Task: estimate the HISS result for substitutional F at the O site in a-InGaZnO with In:Ga:Zn = 1:3:6 (where the host O had one 1.82 Å bond to Ga and two bonds to Zn of 1.87 and 1.94 Å) (remark: a learned potential made the glass; not checked against measurements; one site in one model).
Answer: Fermi level, counted upwards from the conduction band minimum, at which the ion takes two electrons and parts into a neutral O vacancy and a distant ion (charge +1) -0.46 eV

Q: What does HISS give for chlorine incorporated in place of oxygen in an amorphous In-Ga-O network (In-to-Ga ratio of 1 to 2) (4-fold O site, pre-defect Ga–O distances 1.88/1.94/2.03/2.07 Å) (remark: a learned potential made the glass; not checked against measurements; one site in one model; includes a lasting rearrangement of the glass)?
A: The Fermi level, counted upwards from the conduction band minimum, at which the ion takes two electrons and parts into a neutral O vacancy and a distant ion (charge +1) is -0.24 eV.

Task: estimate the DFT-r2SCAN result for substitutional F at the O site in a-InGaZnO with In:Ga:Zn = 2:1:3 (where the host O had one 1.78 Å bond to Ga and two bonds to Zn of 1.88 and 1.97 Å) (remark: a learned potential made the glass; not checked against measurements; one site in one model).
Answer: Fermi level, counted upwards from the conduction band minimum, at which the ion takes two electrons and parts into a neutral O vacancy and a distant ion (charge +1) 0.75 eV

Task: estimate the HISS result for F on O's site in amorphous In-Ga-Zn oxide (In:Ga:Zn = 1:3:2) (at an O site originally bonded to Ga at 1.84 Å, Zn at 1.98 Å, Ga at 2.01 Å, Zn at 2.16 Å) (remark: a learned potential made the glass; not checked against measurements; one site in one model).
Answer: Fermi level, counted upwards from the conduction band minimum, at which the ion takes two electrons and parts into a neutral O vacancy and a distant ion (charge +1) -0.22 eV